Formula	Case	Functional	Remark	Result
amorphous multicomponent oxide with In, Ga and Zn cations in a mole ratio of 1:3:6	Zn atom (neighbours O at 1.89, 1.93, 2.01 and 2.01 Å; nearest metal Ga at 2.81 Å; 4.57 Å from the defect) at an O vacancy (charge +1; the missing O was bonded to 2 Ga and 1 Zn; nearest metals Ga at 1.7 Å, Ga at 1.8 Å, Zn at 2.6 Å, Zn at 3.2 Å and Ga at 3.3 Å)	LAK on r²SCAN geometries	not checked against measurements; a learned potential made the glass; the isotropic part lacks core polarization; this form is never the stable one in HSE06	zinc-67 isotropic hyperfine constant 7.1 MHz; principal value of A(⁶⁷Zn) with the smallest magnitude 6.3 MHz; ⁶⁷Zn HFC tensor principal value of intermediate magnitude 6.4 MHz; ⁶⁷Zn hyperfine principal value (largest in magnitude) 8.5 MHz
a-Ga-Zn-O (cation ratio Ga:Zn = 1:1)	Zn atom (neighbours O at 1.88, 1.97 and 2.03 Å; nearest metal Ga at 2.74 Å; 1.54 Å from the defect) at an O vacancy (charge +1; the missing O was bonded to 2 Ga and 1 Zn; nearest metals Zn at 1.5 Å, Ga at 1.8 Å, Ga at 3.0 Å, Ga at 3.1 Å and Ga at 3.3 Å)	HSE06 on r²SCAN geometries	not checked against measurements; a learned potential made the glass; the isotropic part lacks core polarization; this form is never the stable one in HSE06	zinc-67 isotropic hyperfine constant 170 MHz; principal value of A(⁶⁷Zn) with the smallest magnitude 161 MHz; ⁶⁷Zn HFC tensor principal value of intermediate magnitude 163 MHz; ⁶⁷Zn hyperfine principal value (largest in magnitude) 187 MHz
am-InGaZnO4	metal with the most spin at interstitial H (charge 0; with a neutral H atom or a hole on O)	r2SCAN	a learned potential made the glass; the isotropic part lacks core polarization; such forms are almost never the stable ones; some sites aren't minima in HSE06; most sites ionize in HSE06	isotropic ⁶⁷Zn hyperfine coupling (mean over 17 sites where that is Zn) -38.0 MHz; isotropic ⁶⁷Zn hyperfine coupling (lowest of 17 sites where that is Zn) -69.0 MHz; isotropic ⁶⁷Zn hyperfine coupling (highest of 17 sites where that is Zn) 11.0 MHz; scatter (1σ) of the isotropic ⁶⁷Zn hyperfine coupling (over 17 sites where that is Zn) 24 MHz
amorphous In-Zn oxide (In:Zn = 1:3)	Zn atom (neighbours O at 1.89, 1.94, 2.00 and 2.05 Å; nearest metal Zn at 2.86 Å; 2.51 Å from the defect) at interstitial H (charge 0; as H on metal; nearest metals Zn at 1.7 Å, Zn at 1.8 Å, Zn at 2.5 Å, Zn at 2.8 Å and Zn at 2.8 Å)	HSE06 on r²SCAN geometries	a learned potential made the glass; the structure isn't a minimum in HSE06; the isotropic part lacks core polarization; this form is never the stable one in HSE06	zinc-67 isotropic hyperfine constant -8.0 MHz; principal value of A(⁶⁷Zn) with the smallest magnitude -7.2 MHz; ⁶⁷Zn HFC tensor principal value of intermediate magnitude -7.5 MHz; ⁶⁷Zn hyperfine principal value (largest in magnitude) -9.4 MHz
a-Ga-Zn-O (cation ratio Ga:Zn = 1:2)	Zn atom (neighbours O at 1.82, 1.93 and 2.05 Å; nearest metal Zn at 2.51 Å; 2.3 Å from the defect) at an O vacancy (charge +1; the missing O was bonded to 1 Ga and 3 Zn; nearest metals Zn at 2.0 Å, Zn at 2.1 Å, Zn at 2.3 Å, Zn at 3.0 Å and Ga at 3.0 Å)	r2SCAN	not checked against measurements; a learned potential made the glass; the isotropic part lacks core polarization; this form is never the stable one in HSE06	zinc-67 isotropic hyperfine constant 86.0 MHz; principal value of A(⁶⁷Zn) with the smallest magnitude 76.0 MHz; ⁶⁷Zn HFC tensor principal value of intermediate magnitude 81.0 MHz; ⁶⁷Zn hyperfine principal value (largest in magnitude) 103 MHz
amorphous In-Ga-Zn oxide (In:Ga:Zn = 1:1:2)	Zn atom (neighbours O at 1.97, 2.00, 2.04 and 2.05 Å; H at 2.11 Å; nearest metal Zn at 2.85 Å; 2.11 Å from the defect) at interstitial H (charge 0; as H on metal; nearest metals Zn at 1.6 Å, Zn at 2.1 Å, Zn at 2.8 Å, Zn at 3.2 Å and In at 3.3 Å)	r2SCAN	a learned potential made the glass; the structure isn't a minimum in HSE06; the isotropic part lacks core polarization; this form is never the stable one in HSE06	zinc-67 isotropic hyperfine constant -23.8 MHz; principal value of A(⁶⁷Zn) with the smallest magnitude -20.9 MHz; ⁶⁷Zn HFC tensor principal value of intermediate magnitude -22.0 MHz; ⁶⁷Zn hyperfine principal value (largest in magnitude) -28.5 MHz
a-Ga-Zn-O (cation ratio Ga:Zn = 1:5)	Zn atom (neighbours O at 1.93, 1.95, 1.96 and 2.00 Å; nearest metal Ga at 2.96 Å; 2.84 Å from the defect) at an O vacancy (charge +1; the missing O was bonded to 1 Ga and 2 Zn; nearest metals Ga at 1.8 Å, Zn at 1.9 Å, Zn at 2.6 Å, Zn at 2.8 Å and Zn at 2.9 Å)	LAK on r²SCAN geometries	not checked against measurements; a learned potential made the glass; the isotropic part lacks core polarization; this form is never the stable one in HSE06	zinc-67 isotropic hyperfine constant -9.3 MHz; principal value of A(⁶⁷Zn) with the smallest magnitude -8.7 MHz; ⁶⁷Zn HFC tensor principal value of intermediate magnitude -9.5 MHz; ⁶⁷Zn hyperfine principal value (largest in magnitude) -9.7 MHz
amorphous In-Zn oxide (In:Zn = 1:2)	metal with the most spin at interstitial H (charge 0; with a neutral H atom or a hole on O)	r2SCAN	a learned potential made the glass; the isotropic part lacks core polarization; such forms are almost never the stable ones; some sites aren't minima in HSE06; most sites ionize in HSE06	isotropic ⁶⁷Zn hyperfine coupling (mean over 12 sites where that is Zn) -36.0 MHz; isotropic ⁶⁷Zn hyperfine coupling (lowest of 12 sites where that is Zn) -67.0 MHz; isotropic ⁶⁷Zn hyperfine coupling (highest of 12 sites where that is Zn) 5.0 MHz; scatter (1σ) of the isotropic ⁶⁷Zn hyperfine coupling (over 12 sites where that is Zn) 22 MHz